DFT results

r2SCAN+U+rVV10 predicts that Mo2WO6 (P4_2/mnm) has an atomic volume of 11.8 A^3/atom.
DFT-HSE06 predicts that moissanite-6H (SiC) has a calculated smallest direct gap of 4.13 eV, a ρ of 3.24 g/cm3 and a formation energy ΔEcp relative to the most competing phases of -276 meV per atom. As measured, it has a density of 3.217 g/cm³ (6H, X-ray). As measured, SiC (3C, F-43m) has a smallest direct gap of 6.0 eV (298 K).